DFT results

Q: What does r2SCAN give for intermetallic BeAu$_2$ (I4/mmm, tetragonal)?
A: The density of states within about 0.2 eV of the Fermi level is 0.234 states/eV per atom and the mean Fermi velocity is 11.64 10⁵ m/s.

As measured, MgO (cubic, Fm-3m) has a band gap of 7.5 eV.
Q: What does GW (G₀W₀@PBE) give for h-BN-type MgO?
A: The theoretical band gap is 5.80 eV.

Task: estimate the PBEsol+D3(BJ) result for lutetium aluminum oxide (LuAl$_3$O$_6$) (R3, rhombohedral) (remark: without LO-TO splitting).
Answer: top optical phonon 755 cm-1

Q: What does r2SCAN give for GaB$_2$N$_2$P (P3m1, trigonal)?
A: The energy of formation is -0.38 eV/atom.

Q: What does PBE give for HfSnSi2O8 (I-4m2)?
A: The lowest optical phonon at the zone centre (negative if imaginary) is 142.0 cm⁻¹.

Task: estimate the PBE result for ordered In$_{0.5}$Al$_{1.5}$O$_3$ (Cm, monoclinic) ((001)-plane biaxial strain: +1%, cell clamped out of plane).
Answer: mean distance to the nearest neighbour 1.841 Å, shortest distance from O to its first shell of neighbours 1.760 Å and longest distance from O to its first shell of neighbours 2.214 Å

Q: What does PBEsol give for Ti$_3$NbSi$_2$Ge$_2$ (Pmmm, orthorhombic)?
A: The volume is 15.2 Å³/atom.

Q: What does PBEsol give for Hg$_2$AsF (R$\bar{3}$m, rhombohedral) (P = 10 GPa)?
A: The density is 12.62 g/cm³.